DFT results

compound & space group & system & functional & result \\
\hline
monoclinic Y2ZnPtO6 & C2/m & - & HSE12s & computed E_g^dir 3.966 eV \\
Ge2SeTe & - & ultrathin sheet & HSE12 & computed E_g^dir 1.128 eV \\
hexagonal Na2NbVS4 & P-6m2 & - & HSE06 & computed E_g^dir 0.543 eV \\
monoclinic Sc2Ga4AlInO12 & C2 & +2% [100] uniaxial strain & DD-r²SCANH & computed E_g^dir 5.672 eV \\
orthorhombic C4H9NS3 & P212121 & - & HSE06+D3 & computed E_g^dir 2.644 eV; reciprocal of the direction-averaged inverse hole effective mass 1.581 mₑ \\
rhombohedral Pb3HgZn3S7 & R3m & - & r2SCAN & computed E_g^dir 1.223 eV \\
monoclinic CoI3 & C2/m & [010] axis strained by +1.6%, remaining dimensions unchanged & SCAN+rVV10 & computed E_g^dir 1.116 eV \\
carbon dioxide-III & Cmce & - & HSE06+D3 & computed E_g^dir 8.760 eV; reciprocal of the direction-averaged inverse hole effective mass 2.992 mₑ \\
tetragonal BeMg3S4 & I-42m & - & mTASK & computed E_g^dir 5.731 eV \\
rhombohedral Sc2Y2GaN5 & R-3m & at the lattice parameters of Sc2In2GaN5 & evGW0@r²SCAN & computed E_g^dir 1.679 eV \\
triclinic C6H8O4 & P1 & (010) biaxial strain, ε_∥ = +3.6%, ε_⊥ = 0 & HSE06+D3 & computed E_g^dir 5.181 eV \\
sinoite (disilicon dinitride oxide) & - & [100]–[010] shear strain: +1.2% & PBEsol0 & computed E_g^dir 7.245 eV \\